formula  space group  theory  result
BiSb7Te12  C2/m  r2SCAN+rVV10  electrons per atom (filled shells, Te 5s) 1.9; band centre from the valence band top (filled shells, Te 5s) -11.35 eV; electrons per atom (filled shells, Te 5p) 4.3; band centre from the valence band top (filled shells, Te 5p) -2.85 eV
Fe9V2Zr  R-3m  r2SCAN  electrons per atom (filled shells, Zr 4d) 3.1; band centre from the Fermi level (filled shells, Zr 4d) -2.62 eV; electrons per atom (filled shells, V 3d) 3.8; band centre from the Fermi level (filled shells, V 3d) -2.03 eV; electrons per atom (filled shells, Fe 3d) 6.8; band centre from the Fermi level (filled shells, Fe 3d) -2.72 eV